{"compound": "zinc-blende carborundum", "system": "antisite C on the Si sublattice paired with a Si vacancy defect, 3C polytype, charge -1, spin 3/2, about Cs symmetry, nucleus: C with 1 C at 1.57 Å and 2 Si at 1.89 Å, with the most spin", "method": "PBEsol on HSE06 geometries", "carbon-13 contact hyperfine coupling [MHz]": 33.8, "dipolar part of the ¹³C hyperfine interaction, (A∥ − A_iso)/2 [MHz]": 19.4, "spin density integrated over the atom's Voronoi cell [electrons]": 0.648}
{"compound": "cubic diamond (carbon)", "system": "vanadium substitutional, charge -1, spin 1, about Td symmetry, nucleus: C with 4 C at 1.54 to 1.56 Å, 2.95 Å from the atom with the most spin, mean of 12 alike", "method": "DD-PBE0 on HSE06 geometries", "carbon-13 contact hyperfine coupling [MHz]": 0.18, "dipolar part of the ¹³C hyperfine interaction, (A∥ − A_iso)/2 [MHz]": 0.73, "spin density integrated over the atom's Voronoi cell [electrons]": 0.002}